First-principles data

Compound	System	Theory	Remark	Result
clean (0001) surface of ruthenium	C atom (bonded to 2 H and 2 C; 3.7 Å above the adsorbate-free surface's top heavy atom; one of 3 alike) of intact adsorbed HexSH, at a coverage of 0.99/nm²	PBEsol ΔSCF on r²SCAN+rVV10 geometries	its lab check passed, but had no case like this; at best metastable, as a reacted form is lower	C 1s core-electron binding energy (CEBE) from EF on a scale anchored to one measured line 284.37 eV
Mo(110), with half a layer of O in threefold hollows (2×1)	C atom (bonded to 2 H and 2 C; one of 2 alike) of intact adsorbed BuOH, coverage 0.89 per nm²	RPBE ΔSCF on r²SCAN+rVV10 geometries	its lab check passed, but had no case like this; the hole is probably overscreened in this small cell	C 1s core-electron binding energy (CEBE) from EF on a scale anchored to one measured line 285.28 eV
(101) face of alpha-cristobalite SiO2 carrying 4.9 hydroxyls per square nanometre as single silanols	C atom (in a molecule with no bond to the surface; bonded to N and 2 C; C-N 1.37 Å, C-C 1.40 to 1.41 Å) of intact adsorbed benzotriazole, at a coverage of 0.61/nm²	HSE06 ΔSCF on r²SCAN+rVV10 geometries	its lab check passed, but had no case like this	C 1s XPS binding energy referred to the vacuum level of the surface before adsorption and calibrated to a single measured peak 291.42 eV
pristine (0001) facet of α-phase Al2O3	C atom (in C3H9OSi; bonded to 3 H and O) of reacted SiMe3(OMe) (split into C3H9OSi (on Al and O) and CH3 (on Al)), at a coverage of 0.73/nm²	r²SCAN ΔSCF on r²SCAN+rVV10 geometries	its lab check passed, but had no case like this; other products may be lower	C 1s XPS binding energy referred to the vacuum level of the surface before adsorption and calibrated to a single measured peak 292.24 eV
(2×1)-reconstructed Si(100) surface with each dimer atom capped by one H	C atom (bonded to 2 H, and to 2 Si of the surface) of intact adsorbed CH2, at a coverage of 0.85/nm²	r²SCAN ΔSCF on r²SCAN+rVV10 geometries	at best metastable, as a reacted form is lower; a bond of the surface opens	C 1s XPS binding energy referred to the vacuum level of the surface before adsorption and calibrated to a single measured peak 287.47 eV
hydroxylated m-HfO2(-111) slab with 2.3 singly coordinated and 2.3 bridge-bonded OH groups per nm² of surface	C atom (bonded to 2 H and 2 C) of intact adsorbed Si(nPr)(OMe)3, at a coverage of 0.76/nm²	PBEsol ΔSCF on r²SCAN+rVV10 geometries	its lab check passed, but had no case like this	C 1s XPS binding energy referred to the vacuum level of the surface before adsorption and calibrated to a single measured peak 289.36 eV
clean (111) surface of iridium	C atom (in C9H15Pt; bonded to 2 H and C, and to Ir of the surface) of the adsorbed product of the step Pt(MeCp)Me3 → C9H15Pt* + H* (Pt(MeCp)Me3 dissociates at a C-H bond of the ring's methyl), at a coverage of 0.98/nm²	r²SCAN ΔSCF on r²SCAN+rVV10 geometries	its lab check passed, but had no case like this; the product may have lower forms	C 1s core-electron binding energy (CEBE) from EF on a scale anchored to one measured line 283.78 eV